{"compound": "SbTaO4", "space_group": "Cmmm", "method": "SevenNet-l3i5 (machine-learned potential)", "shear modulus (Hill average) [GPa]": 55.88, "Young's modulus (Hill average) [GPa]": 149.0}
{"compound": "LiCu2H6", "space_group": "P321", "method": "PET-OMat-S (machine-learned potential)", "shear modulus (Hill average) [GPa]": 34.29, "Young's modulus (Hill average) [GPa]": 86.32, "elastic constant C11 [GPa]": 115.3, "elastic constant C12 [GPa]": 36.14, "elastic constant C13 [GPa]": 25.32, "elastic constant C33 [GPa]": 132.5}
{"compound": "MoCo2", "space_group": "Fd-3m", "method": "MACE-MPA-0 (machine-learned potential)", "shear modulus (Hill average) [GPa]": 91.62, "Young's modulus (Hill average) [GPa]": 237.8, "elastic constant C11 [GPa]": 311.7, "elastic constant C12 [GPa]": 138.3, "elastic constant C44 [GPa]": 95.08}
{"compound": "Ti3CN2", "space_group": "Immm", "method": "PET-OMat-S (machine-learned potential)", "shear modulus (Hill average) [GPa]": 178.6, "Young's modulus (Hill average) [GPa]": 434.2, "Poisson's ratio (Hill average)": 0.216, "longitudinal speed of sound in a polycrystal [km/s]": 9.750, "transverse speed of sound in a polycrystal [km/s]": 5.870, "elastic Debye temperature [K]": 903.0}